PET-OMAD-S (machine-learned potential) gives Ba2ZrTiO6 (P4/mmm) (-1.5% (110) biaxial strain) an energy difference ΔE with respect to the unstrained lattice of 6.688 meV/atom and a mean in-plane normal stress in the tension-positive convention of -5.440 GPa.